Simulation summary

We ran r2SCAN meta-GGA on Al1 Cu2 Pt2 (#139) (keeping the Co2Cu2Al lattice) (remark: doubtful: it relaxed to a cell whose proportions differ from the given one's by over 8%) and found that its density of states within about 0.2 eV of the Fermi level is 0.202 states/eV per atom. We ran HISS+SOC on Mg2LaZn2 (I4/mmm) (-3% biaxial strain in the (110) plane, other dimensions held) and found that its density of states within about 0.2 eV of the Fermi level is 0.614 states/eV per atom, its energy relative to the unstrained cell is 18.08 meV/atom and its mean in-plane stress, positive in tension is -4.389 GPa. When C3 In4 (#166) is calculated with BLYP, the density of states within about 0.2 eV of the Fermi level is 0.083 states/eV per atom. We ran MVS on Co1 Cu2 In2 (#156) (P = 8 GPa) and found that its density of states within about 0.2 eV of the Fermi level is 0.664 states/eV per atom and its spin polarisation near the Fermi level is -53.04 %. We ran DFT (PBEsol) on Al5 Ga1 Sn1 (#123) (keeping the Mg5GaSn lattice) and found that its density of states within about 0.2 eV of the Fermi level is 0.462 states/eV per atom. We ran HSE06 hybrid DFT on Ag1 Ti1 Zr1 (#107) and found that its density of states within about 0.2 eV of the Fermi level is 0.367 states/eV per atom and its mean Fermi velocity is 5.024 10⁵ m/s. When C1 Ge4 Si3 (#6) ((100) biaxial strain, ε = -3.6%) is calculated with r2SCAN meta-GGA, the density of states within about 0.2 eV of the Fermi level is 0.136 states/eV per atom, the energy relative to the unstrained cell is 34.06 meV/atom and the mean in-plane stress, positive in tension is -8.385 GPa. We ran optB88-vdW on Nb2WCN2 (Amm2) and found that its density of states within about 0.2 eV of the Fermi level is 0.181 states/eV per atom.